DFT results

Interstitial Li in diamond cubic Si [Fd-3m] (in the lowest form on its migration path) was studied in PBEsol (remark: the same calculation in r2SCAN missed its lab check), where its ΔV_rel (q = +1, E_F = E_V) equals 6.3 Å^3 and its Ω_rel for q = +1 with E_F at the conduction-band minimum equals 3.3 Å^3.
Si–N bond cleavage in Si(NH2)3-NHSi(CH3)3 (a cluster model of SiCN) by HF2⁻ in aqueous solution (associative attack at 1 molar etchant, with 3 more water molecules included explicitly) was studied in ωB97M-V/SMD//B3LYP-D4 (remark: this method missed its lab check), where its ΔE_el(separated reactants → reactant complex) equals -58.1 kJ mol⁻¹, its electronic energy ΔE of the first TS (formation of the silicon-fluorine bond) with the isolated reactants as zero equals -47.2 kJ mol⁻¹, its electronic energy of intermediate 1 (adduct) referenced to the infinitely separated reactants equals -105.4 kJ mol⁻¹, its electronic energy of the second transition state (hydrogen transfer) with respect to the isolated reactants equals -52.2 kJ mol⁻¹, its electronic energy of the addition intermediate Int2 relative to the separated-reactant asymptote equals -57.7 kJ mol⁻¹ and its electronic energy of TS3 (H transfer) relative to the separated reactants equals -43.6 kJ mol⁻¹.
the Langmuir–Hinshelwood step Al(CH3)3Br* + MoO2Br* → Al(CH3)2Br* + MoO2(CH3)Br* on Mo(321) was studied in optB88-vdW//rev-vdW-DF2 (remark: this method puts whole depositions too far uphill), where its surface reaction energy ΔE, each adsorbate in its own cell equals -0.62 eV.
Within transition-state theory on HSE06-D3(BJ)//r²SCAN+rVV10, the reaction O-H* + Ti(NMe2)4 → O-Ti(NMe2)3* + HNMe2 (Ti(NMe2)4 = tetrakis(dimethylamido)titanium) at a full inhibitor layer of bis(dimethylamino)dimethylsilane (bound by SiMe2(NMe2)2 + H* → SiC4H12N* + C2H7N; 2.1 per nm²), less one molecule per cell, on amorphous SiO2 film surface with an areal OH density of 4.1/nm² (lateral cell area 1.45 nm², under 10 Pa of gas) (remark: not checked against measurements; one patch of a glass that a learned potential made; the reference layer relaxed to a lower form; the slab has a lower form; with estimated vibrations) is found to have a log10 of the site-normalised net rate (s⁻¹) at 150 °C, parallel reactions not considered of 4.1, a log10 of the site-normalised net rate (s⁻¹) at 250 °C, parallel reactions not considered of 3.2 and a log10 of the site-normalised net rate (s⁻¹) at 350 °C, parallel reactions not considered of 2.2.
the Sr + In system (two neutral atoms in free space) (lowest electronic state found, relative to the separated-atom limit) was studied in scalar-relativistic LDA (remark: not checked against measurements), where its interaction energy at a separation of 1.3 Å equals 66.54 eV, its interaction energy at a separation of 1.4 Å equals 46.04 eV, its interaction energy at a separation of 1.5 Å equals 32.10 eV, its interaction energy at a separation of 1.6 Å equals 22.53 eV, its interaction energy at a separation of 1.8 Å equals 11.14 eV and its interaction energy at a separation of 2 Å equals 5.413 eV.
Sn on Si's site in beta-Si3N4 [P63/m] (charge 0) was studied in r²SCAN (remark: such values missed their lab check), where its initial-state N 1s BE shift vs. pristine bulk (one atom at 2.0 Å from the defect center, lower-valued of 2 distinct environments there) equals -0.20 eV, its N 1s BE(defective) − BE(pristine), initial state only, 3-atom mean for the higher-valued of 2 kinds of site at 2.0 Å from the defect centre equals -0.12 eV, its N 1s XPS binding energy shift from the pristine host (initial-state approximation, one atom 3.0 Å away from the defect center) equals 0.34 eV, its N 1s XPS binding energy shift from the pristine host (initial-state approximation, one atom 3.3 Å away from the defect center) equals 0.18 eV and its initial-state N 1s BE shift vs. the perfect crystal (avg. of 2 atoms, 3.4 Å from defect center) equals 0.15 eV.
The V_In-Ga_Zn complex in InGaZnO4 (indium gallium zinc oxide) [P2/m] (Ga and Zn ordered in rows, charge -1, spin 1/2, on the In site with 6 O at a mean 2.19 Å, about Cs symmetry, nucleus: Ga with 5 O at 1.85 to 2.17 Å, 4.63 Å from the atom with the most spin, mean of 2 alike) was studied in HSE06 (remark: the isotropic part lacks core polarization), where its isotropic hf interaction constant a of ⁶⁹Ga equals -2.80 MHz and its ⁶⁹Ga anisotropic hyperfine parameter b (A∥ = a + 2b) equals 0.25 MHz.
Within HSE06, migration of the Mn interstitial in baddeleyite-type hafnium(IV) oxide (path: the lowest for long-range travel within one plane, charge +3) (remark: a rival form or path lies close; the supercell may bias an open shell's anisotropy; not checked against measurements) is found to have a lowest principal value of the elastic dipole difference, saddle point minus orientation-averaged ground state (positive = expansive) of 6.3 eV, a middle principal value of the elastic dipole difference between the transition state and the orientational average of the ground state, positive for expansion of 21.4 eV and a maximum eigenvalue of the elastic dipole difference P_saddle − ⟨P_gs⟩, with ⟨ ⟩ the average over orientations (positive = expansive) of 29.8 eV.
RuH2(PF3)2* → RuH2(PF3)* + PF3* on Ru(0001) was studied in harmonic transition-state theory on RPBE//rev-vdW-DF2 (remark: an earlier saddle may be higher), where its 300 °C reverse rate constant per site at unit coverages, log10(k/s⁻¹) equals 7.1.
Fe on Ga's site in alpha-Ga2O3 [R-3c] was studied in HSE06 (remark: this method missed its lab check), where its most positive stable charge state equals 2 e and its minimum stable charge state equals -1 e.
Within r²SCAN on r²SCAN+rVV10 geometries, intact adsorbed AlF3 on hydroxylated α-Al2O3(0001), with 15.3 bridging OH per nm² (coverage 0.73 per nm²) is found to have a ΔVL on adsorption with respect to the adsorbate-free substrate of 0.97 eV.
Within harmonic transition-state theory on r²SCAN+rVV10//rev-vdW-DF2, the reaction HCHO* → CH2* + O* on Al/Co-terminated CoAl(110) (remark: the same calculation in rev-vdW-DF2 missed its lab check on barriers; the slab's lower magnetic state isn't used) is found to have a log₁₀ of the forward rate constant k_f (s⁻¹) at 200 °C of 6.8, a log₁₀ of the forward rate constant k_f (s⁻¹) at 300 °C of 7.9, a log₁₀ of the forward rate constant k_f (s⁻¹) at 400 °C of 8.7, a 300 °C reverse rate constant per site at unit coverages, log10(k/s⁻¹) of 0.8 and a log10 of the reaction probability per gas-surface collision at 300 °C of 0.0.
the aqueous-phase conversion of [Zn(C6H5O2)(H2O)4]⁺ to [Zn(C6H4O2)(H2O)4] with release of H⁺ (ligand, in any protonation state: catecholate) was studied in DLPNO-CCSD(T)/CBS//B3LYP-D4 plus ωB97M-V/SMD solvation with no outer waters and a literature proton hydration energy (remark: the same calculation in ωB97M-V/SMD missed its lab check; the method's mean absolute error on like measurements is 4.4 log units), where its acid dissociation constant (pKa) at 25 °C equals 7.6.
Within transition-state theory on PBEsol with r²SCAN+rVV10's prefactor, the Co monomer at an A step (square microfacet) on Al(111) (remark: the same calculation in r2SCAN+rVV10 missed its lab check on barriers; the adatom is metastable, as it's lower once it enters or rearranges the surface) is found to have an adatom jump rate per path on the terrace at 25 °C of 4.1e+08 s⁻¹, an adatom jump rate per path on the terrace at 100 °C of 2.5e+09 s⁻¹, an adatom jump rate per path on the terrace at 250 °C of 2e+10 s⁻¹ and an adatom jump rate per path on the terrace at 400 °C of 6.3e+10 s⁻¹.
P in place of one Rh atom in the top plane of the Rh(111) surface was studied in rev-vdW-DF2 (remark: this method missed its lab check on pure metals), where its formation energy of substitutional P at the Rh site relative to PH3(g) − 3/2 H2(g) and Rh(s) equals -1.67 eV and its segregation energy relative to the equivalent site 4.3 Å below the surface (negative if this site is favored) equals -1.31 eV.
Within LAK + Landauer transport, the Σ31 (7-32)[11-2] symmetric tilt grain boundary in fcc Ir (remark: the same calculation in r2SCAN missed its lab check) is found to have a RA product of 0.525 fΩ m², a mean electron reflectance of 51.2 % and a conductance per area from the Landauer formula of 0.9755 ×10¹⁵ S/m².
an AbA-BaB-AbA heterostack of bilayer MoSe2 beneath monolayer WSe2 (stacking listed bottom to top, anions in uppercase, layers strained to a common in-plane lattice constant) was studied in optB86b-vdW (remark: not checked against measurements), where its Δz between the facing atomic planes of layers 1 and 2 (bottom layer = 1) equals 3.173 Å and its Δz between the facing atomic planes of layers 2 and 3 (bottom layer = 1) equals 3.180 Å.
A Zn atom (bonded to 4 O and 1 H; to 5 O without the defect; 2.11 Å from the defect) at an O vacancy holding two H (charge +2; as one H on metal and a hydroxyl; the missing O was bonded to 2 Ga and 2 Zn; nearest metals Ga at 1.8 Å, Zn at 2.2 Å, Ga at 2.3 Å, Zn at 2.5 Å and Ga at 3.2 Å) in amorphous oxide of Ga and Zn in the atomic ratio 5:1 was studied in r²SCAN (remark: such values missed their lab check; a learned potential made the glass), where its QCC C_Q for Zn-67 equals 12.5 MHz and its η (EFG) equals 0.29.
Within ωB97M-V//ωB97X-D3(BJ), gaseous ZrMe(OMe)⁻ (anion of: methoxo(methyl)zirconium) is found to have a ground-state multiplicity of 2.
SiH4 adsorbed on Si-terminated C49-TiSi2(021) (axes a < c < b) was studied in optB88-vdW//rev-vdW-DF2 (remark: the same calculation in rev-vdW-DF2 missed its lab check on binding energies), where its harmonic free energy of adsorption at 10 Pa and 200 °C equals 0.85 eV, its harmonic free energy of adsorption at 10 Pa and 300 °C equals 1.06 eV and its harmonic free energy of adsorption at 10 Pa and 400 °C equals 1.27 eV.
Within RPBE//rev-vdW-DF2, AlCl3I adsorbed on the Al/Sc-terminated Al3Sc(111) surface (remark: the same calculation in rev-vdW-DF2 missed its lab check) is found to have a formation energy relative to Al(s), HCl(g), HI(g) and H2(g) of -4.73 eV.
wurtzite Al0.75Sc0.25N carrying Ca on the cation sublattice at 4.17% site occupancy and O on the anion sublattice at 4.17% site occupancy (zero external stress, random alloy modelled by one Al34Sc12Ca2N46O2 SQS) was studied in r²SCAN (remark: the same calculation in r2SCAN+rVV10 missed its lab check), where its basal-plane high-frequency permittivity ε_∞,11, 3 ∥ c equals 4.77 and its optical dielectric constant along the c-axis equals 4.97.
the aqueous reaction HOOCCOOH + Zn(OH)(OSn(OH)3)(H2O)2 → Sn(OH)3(OC(O)(C(O)(OH))) + Zn(OH)2(H2O)2 (non-ionized species at 1 mol·L⁻¹ in pure water, solvent not modeled explicitly) was studied in ωB97M-V/C-PCM//B3LYP-D4 (remark: checked against only a few measurements), where its Gibbs free energy of reaction at 25 °C equals 6.6 kJ mol⁻¹.
Within r²SCAN+rVV10, Mo(CO)6 adsorbed on model native oxide of Mo: a-MoO3, 4.1 OH nm⁻² (lateral cell area: 1.46 nm²) (remark: one patch of a glass that a learned potential made) is found to have an adsorption-induced change in cell dipole moment, positive with the positive end outward of 0.08 e Å, a zero-point energy correction to the adsorption energy of 0.03 eV and an entropy change on adsorption (harmonic approximation, 250 °C, 1 bar) of -172 J/(mol K).